Computed values

When SiC on the mixed aluminum/scandium-terminated Al<sub>3</sub>Sc (111) surface is calculated with r2SCAN+rVV10//rev-vdW-DF2 (remark: the same calculation in rev-vdW-DF2 missed its lab check), the formation energy relative to CH<sub>4</sub>(g), SiH<sub>4</sub>(g) and H<sub>2</sub>(g) is 2.07 eV.